spin-polarized r2SCAN+rVV10 on geometries relaxed without spin run on shorted MIM structure with ruthenium-terminated RuAl(001) plates and a (001)-oriented P4mm PbTiO3 insulator, 16 cation planes, TiO2/PbO terminated (bottom/top), CsCl-type RuAl electrodes strained to the film, abrupt monodomain model, P pointing away from the top interface (remark: the same calculation in HSE06 missed its lab check; the electrode is strained by up to 8.0%; carriers spilled into the film in r2SCAN+rVV10, so barriers and fields reflect a pinned band edge, not the interface) finished: Schottky barrier for electrons ΦBn (P away from the contact) = 0.34 eV, EC − EF at the interface that the polarisation points towards = -0.23 eV, Φp (P pointing away from the interface) = 1.67 eV, Φp (P pointing toward the interface) = 2.25 eV
spin-polarized r2SCAN+rVV10 on geometries relaxed without spin run on a shorted capacitor of wurtzite Al0.67Sc0.33N (0001) between Mo(110) electrodes, 8 cation planes thick, ordered alloy with zigzag chains of the rarer cation, bcc Mo strained to fit the film, abrupt single-domain model, with Al in place of the metal of the electrode's first plane at its top interface, polarized away from the top interface (remark: the same calculation in HSE06 missed its lab check; an electrode reconstructed) finished: Schottky barrier for electrons ΦBn (P away from the contact) = 0.73 eV, EC − EF at the interface that the polarisation points towards = 1.48 eV, Φp (P pointing away from the interface) = 2.68 eV, Φp (P pointing toward the interface) = 1.93 eV
PBEsol with a finer k-mesh on r2SCAN+rVV10 geometries run on a shorted capacitor of polar (Pca21) Hf0.5Zr0.5O2 (001) between Ta-ended TaN(111) electrodes, 8 cation planes thick, ordered alloy, rock-salt TaN strained to fit the film, abrupt single-domain model, polarization counted from cubic fluorite, with 1 O added for each outermost cation at its top interface, polarized toward the top interface (remark: the same calculation in HSE06 missed its lab check; an electrode reconstructed) finished: Schottky barrier for electrons ΦBn (P away from the contact) = 0.82 eV, EC − EF at the interface that the polarisation points towards = 0.62 eV, Φp (P pointing away from the interface) = 3.23 eV, Φp (P pointing toward the interface) = 3.43 eV
r2SCAN+rVV10 run on short-circuited Rh(111)/Hf0.5Zr0.5O2(111)/Rh(111) capacitor with the film in the ferroelectric Pca2_1 phase, 6 cation planes thick, ordered alloy, fcc Rh strained to fit the film, abrupt single-domain model, polarization counted from cubic fluorite, with 1 O removed for each outermost cation at its top interface, polarized away from the top interface (remark: the same calculation in HSE06 missed its lab check) finished: Schottky barrier for electrons ΦBn (P away from the contact) = 1.65 eV, EC − EF at the interface that the polarisation points towards = 2.10 eV, Φp (P pointing away from the interface) = 2.94 eV, Φp (P pointing toward the interface) = 2.48 eV